{"compound": "titanium phosphide Ti3P", "space_group": "I-4", "system": "(130) surface", "method": "r²SCAN", "surface energy [J/m²]": 2.21}
{"compound": "lutetium niobium gallium carbide Lu2Nb4Ga3C3", "space_group": "Cmcm", "system": "(021) surface", "method": "r²SCAN", "surface energy [J/m²]": 2.01}
{"compound": "HfRu(111) contact on CdF2(111)", "method": "r2SCAN+rVV10 with HSE06 band edges", "remark": "this method failed a lab check: a barrier's change between two metals on one substrate", "electron barrier [eV]": 0.248, "hole barrier [eV]": 4.98}
{"compound": "hexagonal CdSe(10-10)/rhombohedral Al2O3(0001) junction", "method": "r2SCAN+rVV10 with HSE06 band edges", "valence offset (film less substrate) [eV]": 3.19, "conduction offset (film less substrate) [eV]": -3.54}
{"compound": "HoTl(110)/LiCl(100) junction", "method": "r2SCAN+rVV10", "remark": "this method failed a lab check: work of separation", "work of separation [J/m²]": 0.613}
{"compound": "SrSe(100)/AlSb(110) junction, coincidence cell 2", "method": "r2SCAN+rVV10 with HSE06 band edges", "valence offset (film less substrate) [eV]": -0.976, "conduction offset (film less substrate) [eV]": 0.410}
{"compound": "HfC on ZnSe(001)", "method": "r²SCAN", "interface energy [J/m²]": -0.236}
{"compound": "orthorhombic SrZrO3(001)/Bi2Al4O9(100) junction", "method": "r2SCAN+rVV10 with HSE06 band edges", "valence offset (film less substrate) [eV]": -0.267, "conduction offset (film less substrate) [eV]": 1.18}
{"compound": "Ta2C(10-10) contact on CaO(100)", "method": "r2SCAN+rVV10 with HSE06 band edges", "remark": "this method failed a lab check: a barrier's change between two metals on one substrate", "electron barrier [eV]": 0.646, "hole barrier [eV]": 4.67}
{"compound": "Nb(100)/MgO(100) junction", "method": "r2SCAN+rVV10", "remark": "this method failed a lab check: work of separation", "work of separation [J/m²]": 1.12}
{"compound": "Fm-3m MgO(100) on Pnma CuSbS2(001)", "method": "r2SCAN+rVV10 with HSE06 band edges", "valence offset (film less substrate) [eV]": -1.51, "conduction offset (film less substrate) [eV]": 3.54}
{"compound": "rhombohedral LaAlO3(01-12)/Cu2ZnSnS4(100) junction", "method": "r2SCAN+rVV10", "shortest distance across [Å]": 1.67}
{"compound": "P63/mmc Hf2S(10-12) on Fm-3m SrTe(100)", "method": "r2SCAN+rVV10", "remark": "this method failed a lab check: work of separation", "work of separation [J/m²]": 1.14}
{"compound": "Ir(111)/Zr5Si3(0001) junction", "method": "r2SCAN+rVV10", "work of separation [J/m²]": 4.62, "shortest distance across [Å]": 2.33, "contact potential [eV]": 1.59}
{"compound": "ZrTa2C2", "space_group": "Immm", "method": "r²SCAN", "density [g/cm³]": 11.36, "energy above competing phases [meV/atom]": 50, "cohesive energy [eV/atom]": 8.14, "states at Fermi level [per eV per atom]": 0.29}
{"compound": "LiF(100)/cubic SrZrO3(100) junction, coincidence cell 3", "method": "r2SCAN+rVV10 with HSE06 band edges", "valence offset (film less substrate) [eV]": -3.40, "conduction offset (film less substrate) [eV]": 3.60}
{"compound": "ZrHf3MgCa3O12", "space_group": "R3", "method": "G0W0 with spin-orbit coupling", "calculated band gap [eV]": 7.36}
{"compound": "CdTe(111)B/SrSi6N8(010) junction, coincidence cell 2", "method": "r2SCAN+rVV10", "work of separation [J/m²]": 0.785, "shortest distance across [Å]": 2.22, "interface dipole [eV]": 0.365}
{"compound": "Fm-3m CoSi2(111) on Pmmn Cu3Ge(001)", "method": "r2SCAN+rVV10", "work of separation [J/m²]": 2.23, "shortest distance across [Å]": 2.24, "contact potential [eV]": 0.521}
{"compound": "NbSb2(001)/AlGaN2(100) [wurtzite (11-20)] junction", "method": "r2SCAN+rVV10", "remark": "this method failed a lab check: work of separation", "work of separation [J/m²]": 2.10}
{"compound": "Au(111)/RbI(100) junction", "method": "r2SCAN+rVV10", "shortest distance across [Å]": 3.21, "interface dipole [eV]": 1.39}
{"compound": "SnS2(0001)/GaSe(0001) (P63/mmc) junction", "method": "r2SCAN+rVV10", "work of separation [J/m²]": 0.267, "shortest distance across [Å]": 3.76, "interface dipole [eV]": 0.162}
{"compound": "junction between In0.875Ga0.125As0.4375P0.5625 and In0.25Al0.75As grown on InP(001)", "method": "HSE06 + SOC", "electron barrier from the first layer into the second [eV]": 0.714, "hole barrier from the first layer into the second [eV]": 0.101, "calculated first layer's gap [eV]": 0.939, "calculated second layer's gap [eV]": 1.75}
{"compound": "SnO2(100)/Cu(111) interface", "method": "r2SCAN+rVV10 with HSE06 band edges", "electron barrier [eV]": -0.148, "experiment": "Cu on SnO2: Schottky barrier for electrons = 0.47 eV (298 K, photoresponse)"}